First-principles data

According to r2SCAN on r2SCAN+rVV10 geometries, a free-standing (101) film of 2 cation layers cut from anatase (I41/amd) TiO2 (bare) (remark: not checked against measurements; these methods wrongly put other TiO2 phases below rutile) has an energy difference ΔE relative to the bulk tetragonal rutile (P42/mnm) phase of 320.7 meV per cation and a bulk energy of the corresponding polymorph with respect to rutile (P42/mnm) of -42.5 meV per cation.